Within r2SCAN, rhombohedral ordered Ba0.5Ca0.5Au2In in R-3m, #166 is found to have a computed Eg^SOC of 0.00 eV.